DFT results

bare TiN(100) slab, reaction Mo(CO)6 → Mo(CO)5* + CO* at a full inhibitor layer of methanethiol (bound by MeSH → CH3S* + ½ H2; 6.2 per nm²), cell footprint 1.78 nm², gas pressure set to 10 Pa by transition-state theory on r²SCAN+rVV10 (remark: not checked against measurements; from a constrained structure, not a true saddle; with estimated vibrations) => log10 of the prefactor of the reaction from the adsorbed state in s⁻¹ (250 °C) 10.6, log10 of the rate constant of the reaction from the adsorbed state in s⁻¹ (250 °C) -19.1
clean Cu(111) surface, reaction Ru(tmm)(CO)3 → Ru(CO)3* + tmm* (Ru(tmm)(CO)3 = tricarbonyl(trimethylenemethane)ruthenium) at a full inhibitor layer of 1,2,4-triazole (bound by triazole → C2H2N3* + ½ H2; 5.4 per nm²), cell footprint 1.48 nm², gas pressure set to 10 Pa by transition-state theory on r²SCAN+rVV10 (remark: not checked against measurements; a lower path may exist; from a constrained structure, not a true saddle; the inhibitors move aside, over an unknown barrier; with estimated vibrations) => log10 of the prefactor of the reaction from the adsorbed state in s⁻¹ (250 °C) 13.3, log10 of the rate constant of the reaction from the adsorbed state in s⁻¹ (250 °C) -8.6
bare Ru(0001), reaction Ru(tmm)(CO)3 → Ru(tmm)(CO)2* + CO* (Ru(tmm)(CO)3 = tricarbonyl(trimethylenemethane)ruthenium) at a full inhibitor layer of 1-hexene (bound by BuCHCH2 → C6H11* + ½ H2; 4.4 per nm²), less one molecule per cell,, 1.57 nm² cell, gas at 10 Pa by transition-state theory on r²SCAN+rVV10 (remark: not checked against measurements; from a constrained structure, not a true saddle; other bonds change too; the inhibitors move aside, over an unknown barrier; the top may be a constrained point on the way into the layer; the top may be too high; with estimated vibrations) => log10 of the prefactor of the reaction from the adsorbed state in s⁻¹ (250 °C) 12.8, log10 of the rate constant of the reaction from the adsorbed state in s⁻¹ (250 °C) -0.8
bare W(110), reaction AlMe3 → C3H8Al* + H* (by C-H scission; AlMe3 = trimethylaluminium) at a full inhibitor layer of aniline (bound by aniline → C6H6N* + ½ H2; 2.7 per nm²), 1.48 nm² cell, gas at 10 Pa by transition-state theory on r²SCAN+rVV10 (remark: not checked against measurements; the inhibitors move aside, over an unknown barrier; with estimated vibrations) => log10 of the prefactor of the reaction from the adsorbed state in s⁻¹ (250 °C) 13.1
aminated m-HfO2(001) slab carrying bridge-bonded NH2 (3.8 nm⁻²) and bridge-bonded OH (3.8 nm⁻²), reaction O-H* + MoO2Cl2 → O-MoO2Cl* + HCl, cell footprint 1.06 nm², gas pressure set to 10 Pa by transition-state theory on r²SCAN+rVV10 (remark: this method missed its lab check on sticking probabilities; a lower path may exist; the products lie above the transition state; the saddle may be that of another motion; the slab has a lower form; with estimated vibrations) => log10 of the prefactor of the reaction from the adsorbed state in s⁻¹ (250 °C) 13.1, log10 of the rate constant of the reaction from the adsorbed state in s⁻¹ (250 °C) 1.5